Computed values

When Ca3LaAl8 (P3m1, No. 156) is calculated with r2SCAN, the electrons per atom (filled shells, La 5d) is 2.6, the band centre from the Fermi level (filled shells, La 5d) is -2.02 eV, the electrons per atom (filled shells, La 4f) is 0.2, the band centre from the Fermi level (filled shells, La 4f) is -1.29 eV, the electrons per atom (filled shells, Al 3p) is 2.4 and the band centre from the Fermi level (filled shells, Al 3p) is -2.84 eV.